Simulation summary

DFT (PBEsol) gives grain-boundary Ar in fcc Cu (Σ17 symmetric tilt, (410) plane, [001] axis) (0.79 nm² per solute atom) (remark: only its sign in r2SCAN was checked against measurements) a change in Griffith work of interfacial separation per solute atom (Rice-Wang, negative if embrittling), solute at the energetically preferred site on either fracture surface of -3.95 eV.
r2SCAN+rVV10 predicts that GaN:Li,Nb (16.7 and 16.7 cat%, respectively), layered hexagonal structure with the layers fixed flat (cell and ions relaxed to zero stress, single Ga32Li8Nb8N48 SQS cell) has an average effective coordination number of N of 3.9 and a mean N bond length of 1.980 Å.
r2SCAN+rVV10 predicts that the reaction Si-O + HBr → Si-Br + H-O of one molecule with one Si-O bond in amorphous Si42C10O64 cell representing H-free SiOC with 9 at.% C (pre-reactive complex, one typical scissile bond (1.67 Å), attack at Si bearing 3 O and 1 C, leaving-group O attached to 2 Si, angle at O of 131°) (remark: the glass is a bond-switching model) has a net charge on the attacked Si by Bader partitioning of 3.09 e, a leaving O Bader charge of -1.62 e, a Bader effective charge of the Br atom originating from the molecule of -0.30 e and a Bader charge of the transferred hydrogen of 0.28 e.
HSE06 on r2SCAN geometries predicts that an extra Ag atom in amorphous Zn2SiO4 (mean over cells' lowest sites) (remark: not checked against measurements; a learned potential made the glass; a charge between them is left out, as it didn't stay on the guest) has a (-1/+1) level relative to the valence band maximum of 3.67 eV.
rev-vdW-DF2 + harmonic transition-state theory predicts that inward transport of N at the Al-terminated γ-TiAl(110) surface (indices of the four-atom cell, the most weakly bound atom of an adsorbed layer of 4.4 N atoms/nm² (3 per cell), with the others left on the surface, from its most stable site on the surface to that up to 2.15 Å deep) (remark: not checked against measurements; the shallow and deep sites lie at nearly one depth) has a log₁₀ rate constant (s⁻¹) at 200 °C of 6.3, a log₁₀ rate constant (s⁻¹) at 300 °C of 7.5 and a log₁₀ rate constant (s⁻¹) at 400 °C of 8.4.
B3LYP-D4/C-PCM predicts that the second transition state in the aqueous oxidation of the Ge-Si bond of GeH2(OH)-SiH3 (a cluster model of SiGe) by H2O2 with HF (3 further explicit waters, etchant at 1 mol/L, its parts already together, multistep oxidation; at this point: Ge-O forms, Si-O forms, Ge-Si breaks, O-O breaks and 2 H transfers) has a Ge-Si bond distance (bond to the leaving group) of 3.227 Å, an unsigned wavenumber of the imaginary mode of 512 cm-1, a length of the forming Ge–O bond of 2.499 Å and an angle θ between the incipient bond and the bond to the leaving group (LG) of 80 deg.
HSE06 on r2SCAN geometries predicts that a Ga atom (neighbours O at 1.78, 1.87, 1.87 and 1.94 Å; nearest metal Zn at 2.83 Å; 1.91 Å from the defect) at an O vacancy (charge +2; the missing O was bonded to 3 Ga; nearest metals Ga at 1.7 Å, Ga at 1.9 Å, Ga at 2.5 Å, Ga at 3.3 Å and Zn at 3.3 Å) in amorphous gallium-zinc oxide (2:1 Ga:Zn) (remark: such values missed their lab check; a learned potential made the glass; includes a lasting rearrangement of the glass) has a ⁷¹Ga quadrupolar coupling constant C_Q of 13.9 MHz and a quadrupolar asymmetry parameter ηQ of 0.72.
G0W0@ωB97X-D3(BJ)//ωB97X-D3(BJ) gives gaseous SeO2F2 (name: difluorodioxoselenium) (remark: not checked against measurements) a binding energy of occupied level 8, counted from the highest, with levels of like energy grouped of 20.2 eV, a binding energy of occupied level 9, counted from the highest, with levels of like energy grouped of 23.6 eV, a binding energy of occupied level 10, counted from the highest, with levels of like energy grouped of 32.1 eV, a binding energy of occupied level 11, counted from the highest, with levels of like energy grouped of 33.9 eV, a binding energy of occupied level 12, counted from the highest, with levels of like energy grouped of 39.0 eV and a binding energy of occupied level 13, counted from the highest, with levels of like energy grouped of 40.2 eV.
r2SCAN+rVV10//rev-vdW-DF2 predicts that MoOCl4 adsorbed on a silicon-terminated Mo3Si(110) slab precovered with 14.8 hydrogen atoms per nm² (slab area 1.35 × 10⁻¹⁴ cm² per cell) (remark: the same calculation in rev-vdW-DF2 missed its lab check on clean surfaces; the layer rearranges into a higher form than its reference, and a lower one may exist; it may split as it lands) has an adsorption energy ΔE_ads (exothermic negative) of -3.56 eV and a change in E_ads with respect to the pristine surface (positive = less strongly bound) of 0.12 eV.
DFT (r2SCAN) predicts that F_i in WSi2 (space group No. 139) (F at its preferred site, with 1 Si and 1 W in its coordination shell) has a lowest of the three local vibrational mode energies of F (host atoms fixed) of 20 meV, an energy quantum of the second-highest of the three localised fluorine vibrations with the host held fixed of 20 meV and a highest vibrational mode energy ħω of F (host atoms fixed) of 110 meV.
ωB97X-D3(BJ) predicts that the reactant complex of the gas-phase insertion ScCp2Cl + SiF2 → Sc(SiClF2)Cp2 (spin multiplicity 1) has a Sc–Cl distance (bond broken in the reaction) of 2.56 Å, a Mayer bond order for the scandium–chlorine bond that undergoes cleavage in the reaction of 0.56, a scandium–silicon distance for the bond that the reaction forms of 3.30 Å, a Mayer bond order of the Sc–Si bond formed in the reaction of 0.06, a silicon–chlorine distance for the bond that the reaction forms of 2.37 Å and a Mayer bond order of the Si–Cl bond formed in the reaction of 0.62.
G0W0@ωB97X-D3(BJ)//ωB97X-D3(BJ) predicts that gaseous InF2 (name: indium difluoride) (remark: not checked against measurements) has a binding energy of occupied level 7, counted from the highest, with levels of like energy grouped of 25.9 eV, a binding energy of occupied level 8, counted from the highest, with levels of like energy grouped of 26.3 eV and a binding energy of occupied level 9, counted from the highest, with levels of like energy grouped of 34.7 eV.
LAK on r2SCAN geometries predicts that an O atom (bonded to 2 In and 1 Ga; 3.24 Å from the defect) at interstitial H (charge -1; as H on metal; nearest metals Ga at 1.7 Å, Ga at 1.8 Å, Ga at 2.6 Å, Zn at 2.7 Å and In at 3.1 Å) in non-crystalline In–Ga–Zn oxide with [In]:[Ga]:[Zn] = 1:4:1 (remark: such values missed their lab check; a learned potential made the glass; usually not the lowest form at this charge; the sign means little, as η is near 1) has a ¹⁷O QCC (C_Q) of -5.21 MHz.
DFT (r2SCAN) predicts that CoTi (space group Pm-3m) (remark: run without spin, though r2SCAN and PBEsol would make the crystal ferromagnetic) has a frozen-ion bulk modulus K (uniform strain) of 197 GPa.
RPBE + transition-state theory with a kT/h prefactor gives V_O close to an interface of Si(001)/SiO2/Al-doped HfO2 (0.8 Å into the amorphous SiO2 from interface 2, the first interface of SiO2 with HfO2, total charge 0, reaction: Si-Si + H2O → Si-OH + H-Si) (remark: one path at one site in one model; an end point may not be fully relaxed; not checked against measurements) a log10 of the forward rate constant (s⁻¹) from the ZPE-corrected barrier at 125 °C of -5.2, a log10 of the forward rate constant (s⁻¹) from the ZPE-corrected barrier at 400 °C of 2.4, a zero-point-corrected log10 of the reverse reaction rate in s⁻¹ at 125 °C of -16.6 and a zero-point-corrected log10 of the reverse reaction rate in s⁻¹ at 400 °C of -4.3.
DFT (r2SCAN) gives an In atom (bonded to 5 O; 2.50 Å from the defect) at an O vacancy holding one H (charge +1; as H on metal; the missing O was bonded to 3 In; nearest metals In at 2.1 Å, In at 2.2 Å, In at 2.5 Å, Zn at 3.1 Å and Zn at 3.1 Å) in amorphous In-Zn oxide (In:Zn = 2:1) (remark: such values missed their lab check, which had only other elements; a learned potential made the glass) a ¹¹⁵In quadrupolar coupling constant C_Q of 205 MHz and a quadrupolar asymmetry parameter ηQ of 0.20.